We ran r2SCANh on Li5InAs2Te in I-4m2 and found that its computed minimum direct energy gap is 1.78 eV, its computed band-gap energy (incl. SOC) is 1.65 eV, its volumetric mass density is 3.84 g/cc and its formation energy with respect to competing phases is -20 meV atom⁻¹.